orthorhombic Al1 Cu2 Zn1 in Pmm2 by r2SCAN -> ρ × λ (worst axis) 10.5 ×10⁻¹⁶ Ω m²
tetragonal Br1 Cl1 Gd2 O2 in P4mm by r²SCAN+rVV10 shifted to the HSE06 gap -> refractive index n (λ → ∞) 1.99, ion-clamped dielectric constant 3.98, refractive index n (λ = 589 nm) 2.03, static electronic birefringence 0.050, Δn(589 nm) 0.052, V_d 47
monoclinic Hf1 Li4 O6 Ru1 in C2 by r2SCAN -> average volume per atom 10 A^3/atom
monoclinic Hf1 Mg1 O6 Y2 in P21/c by r2SCAN -> electric field gradient (EFG) V_zz at hafnium nuclei -7.66 ×10²¹ V/m², asymmetry parameter of the electric field gradient at Hf 0.92, abs(C_Q) for Hf 624 MHz, highest nuclear quadrupole resonance frequency of hafnium 122 MHz
rhombohedral Cr1 F6 Pd1 in R-3 by r²SCAN+U -> electron effective mass 6.10 mₑ
trigonal In1 Se3 Si1 in P-31m by HSE06 -> computed electronic band gap 1.6 eV
AgInS2 in R-3m by r2SCAN -> m* of holes parallel to the (001) plane 0.64 mₑ, hole effective mass along the c axis 0.36 mₑ
monoclinic C2H4N8O2Rb2 in P21/c by r²SCAN+rVV10 -> per-atom electron population of the occupied Rb(4p) states 6.0, barycentre of the filled part of the Rb 4p band referenced to the valence band edge E_v -8.67 eV, per-atom electron population of the occupied C(2p) states 2.5, barycentre of the filled part of the C 2p band referenced to the valence band edge E_v -5.85 eV, per-atom electron population of the occupied O(2p) states 5.1, barycentre of the filled part of the O 2p band referenced to the valence band edge E_v -3.21 eV